At the PBE+D3(BJ) level, Mo₂S₃Se (P3m1) (-1.5% uniaxial deformation along [11̄00]) (remark: without LO-TO splitting) shows a top zone-centre optical mode of 464 cm-1.
According to PET-OMat-S (machine-learned potential), Ti₂ZnSn (Pmmm) (at p = 3 GPa) (remark: without LO-TO splitting) has a top zone-centre optical mode of 259 cm-1.